Simulation summary

Fe3Sn4 [C2/m] by HISS => density of electronic states g(E) within roughly 0.4 eV on either side of the Fermi level 0.269 states/eV per atom, largest atomic spin magnetic moment 2.853 μB
quadruple perovskite CaCu3Mn4O12, neutral Ca-on-Cu antisite, 40-atom supercell by HSE (remark: doubtful) => theoretical largest eigenvalue gap in the neighborhood of the Fermi level 1.292 eV, theoretical E_LUMO − E_HOMO 1.292 eV, net spin magnetization integrated over the cell 19 μB, largest atomic spin magnetic moment 2.894 μB
O8Rb [P4/mmm] by r²SCAN+D3(BJ) => density of electronic states g(E) within roughly 0.4 eV on either side of the Fermi level 0.400 states/eV per atom
Bi4Mg4Pd5 [R3m] by PET-OMat-S (machine-learned potential) => B_0 74 GPa
HfSiO4 [I41/amd], Cd substituting for Hf, 1 in 6 by GGA-PBEsol => substitutional energy 12.15 eV
AgTi2Zr3 [P4/mmm], (110) surface, slab thickness = 4.3 Å by HSE => workfunction 3.88 eV
SrMg2InSn [I4mm] by GGA-PBEsol => second-order elastic constant C33 87.71 GPa, second-order elastic constant C44 31.59 GPa, Poisson's ratio (Hill) 0.222, polycrystalline longitudinal elastic wave velocity v_l 4.159 km s⁻¹, S-wave velocity of the polycrystalline material 2.485 km s⁻¹, Debye temperature Θ_D from the average sound velocity 271.9 K
Ba2O6ScSn [P4/mmm] by HISS => density of electronic states g(E) within roughly 0.4 eV on either side of the Fermi level 0.569 states/eV per atom